DFT results

Crystal & Case & Functional & d_min(H_ads-Ru_surf) [Å] \\
\hline
(benzene)(1,3-cyclohexadiene)ruthenium adsorbed on Ru(0001), with a quarter layer of O in hcp hollows (2×2) & coverage 0.99 per nm², intact & rev-vdW-DF2 & 1.94 \\